Simulation summary

When RuCpEt(CO)2 adsorbed on amorphous SiO2 with 4.1 Si-CH3 per nm² (intact molecule, surface coverage 0.69 nm^-2) is calculated with r2SCAN+rVV10 (remark: one small patch, and a learned potential made the glass), the deformation energy of the surface is 0.05 eV, the deformation energy of the adsorbate is 0.03 eV, the interaction energy of the deformed adsorbate and surface is -0.69 eV and the nonlocal dispersion term of the adsorption energy is -0.52 eV.